Simulation summary

1. tetragonal LiGaO₂ [I4̄2d, no. 122]: HSEsol calculated largest eigenvalue gap in the neighborhood of the Fermi level 4.968 eV, calculated energy separation between the highest filled and lowest empty states 4.968 eV; vs experimental value: LiGaO2 (orthorhombic, Pna21): band gap 5.6 eV
2. trigonal Hf₃TiBi₂P₂ [P3m1, no. 156], Ge_Bi (next to 6 Hf), 1 out of 8: PBEsol substitution energy E_sub -0.2 eV
3. ZB InP, neutral Oᵢ, 32-site supercell, μ_In at the In-rich limit: HSE06 (remark: doubtful: it includes the strain energy of another functional's geometry) ΔEf -1.2 eV
4. Ti4SnTe8 [I-4m2], neutral Te vacancy (3-fold site), 26-atom cell, from the pure elements: LDA (remark: doubtful: it includes the strain energy of another functional's geometry) ΔEf 3.7 eV
5. orthorhombic Hf₃Mo₂Pd(010) [Cmmm, no. 65], slab thickness = 20.6 Å: PBEsol D(E) averaged from about 0.2 eV below to about 0.2 eV above EF 1.018 states/eV per atom
6. orthorhombic TaW₃Se₈ [Pmm2, no. 25], neutral Ta_W (site 3 of 3), 24-atom supercell, referenced to the pure elements: r2SCAN+D3(BJ) ΔEf -0.8 eV
7. monoclinic CdZn₃S₃Se [Cm, no. 8]: HSE06 calculated lowest direct bandgap 2.622 eV
8. orthorhombic In₃N₂P(100) [Imm2, no. 44], slab thickness = 3.7 Å: HISS VBM depth below vacuum 6.2 eV
9. orthorhombic NbPtGe(010) [Pnma, no. 62], slab thickness = 3.9 Å: PBEsol E_surf 2.0 J/m2
10. monoclinic Ni₃Sn₂Sb₂ [Cm, no. 8]: r2SCAN+rVV10 ΔHf -0.2 eV/atom
11. hexagonal Na₃TeH [P6₃/mmc, no. 194], I_Te, 1 out of 6: r²SCAN substitution energy E_sub 1.5 eV
12. monoclinic CdAl₄SbAs₃Se [Pm, no. 6]: r²SCAN (remark: doubtful) electron effective mass 0.15 m_e
13. orthorhombic LaAuPt₂ [Cmcm, no. 63]: PET-MAD-S 1.6 (machine-learned potential) V/N 21 Å^3/atom
14. orthorhombic La₄Pt₃Ni [Pmm2, no. 25], neutral Vac_La (next to 1 Ni and 6 Pt), 32-atom supercell, referenced to the pure elements: PET-OMat-S (machine-learned potential) ΔEf 2.7 eV
15. Ca2PtZn3Ga4 [P-4m2], neutral Ga-on-Ca antisite, 30-atom cell: r²SCAN D(E) averaged from about 0.4 eV below to about 0.4 eV above EF 0.394 states/eV per atom
16. MnFe2Ge [F-43m], (110) surface, 7.9 Å film: PBEsol D(E) averaged from about 0.2 eV below to about 0.2 eV above EF 0.893 states/eV per atom, spin polarization around the Fermi energy -7.76 %, maximum spin magnetic moment on a single atom 2.983 μ_B
17. Ca2CoTeO6 [P21/c], (010) surface, 8.4 Å film: HSE06 VBM depth below vacuum 6.4 eV
18. triclinic HfZrTi₂S₈ [P1̄, no. 2]: r2SCAN+rVV10+SOC calculated band-gap energy 0.5 eV
19. rhombohedral Ti₃CrCN₃ [R3m, no. 160], neutral N_C, 32-atom supercell, referenced to the pure elements: BEEF-vdW (remark: doubtful: it includes the strain energy of another functional's geometry) ΔEf -1.6 eV
20. trigonal Ga₈P₂As₃Sb₃ [P3m1, no. 156]: r2SCAN0 calculated largest eigenvalue gap in the neighborhood of the Fermi level 0.804 eV, calculated energy separation between the highest filled and lowest empty states 0.804 eV
21. trigonal AgInP₂Se₆ [P3̄1c, no. 163], 2D form, 1-layer: HSE06+D3 avg. NN distance rNN 2.314 Å, geometric thickness (center to center of the outermost atoms) 3.529 Å, lattice parameter along the a axis 6.504 Å
22. tetragonal CaPt₂B₂C [I4/mmm, no. 139], neutral Vac_C, 30-atom host supercell: HSE06 D(E) averaged from about 0.4 eV below to about 0.4 eV above EF 0.147 states/eV per atom
23. tetragonal AuAsO₄ [I4̄, no. 82]: PBEsol B0 51 GPa
24. BaBePH [P3m1]: HSE06 electron effective mass 0.85 m_e